DFT results

* diamond cubic elemental silicon in Fd-3m, no. 227, S_Si-C_Si complex, +1 charge state, C_3v configuration: RPBE at r2SCAN's lattice mean distance from C to 3 Si neighbours (for the defect's C, 64-site cell, one k-point) 1.906 Å, mean distance from S to 3 Si neighbours (for the defect's S, 64-site cell, one k-point) 2.319 Å